Task: estimate the r2SCAN meta-GGA result for O migration by the interstitial mechanism in MoSi2 [I4/mmm] (at the highest saddle for diffusion within the (001) plane, O next to 2 Si and 1 Mo).
Answer: lower vibrational energy ħω of O perpendicular to the migration path (host atoms fixed) 62 meV and energy ħω of the higher of the two O modes transverse to the diffusion path (frozen lattice) 79 meV